MoYN3 (P2_1/m) / PBEsol / formation energy from the elements -1.00 eV atom⁻¹
CoCrLa2O6 (R-3) / r2SCAN / formation energy from the elements -2.82 eV atom⁻¹